{"formula": "HgZn4S2Te3(11-20)", "sg": "R3m", "case": "4.1 Å thick", "xc": "LDA", "calculated min. direct gap [eV]": 2.580}
{"formula": "Sr3HfFe2O9", "sg": "P-3m1", "case": "neutral Sr vacancy (site 2 of 2), 45-atom cell, from the pure elements", "xc": "GGA-PBEsol", "E_form [eV]": 6.97}
{"formula": "intermetallic NiCu6Ru2", "sg": "Immm", "xc": "GGA-PBEsol", "formation energy per atom [eV atom⁻¹]": 0.24}
{"formula": "intermetallic Mg5Y", "sg": "P4/mmm", "xc": "HISS", "calculated Eg [eV]": 0.00}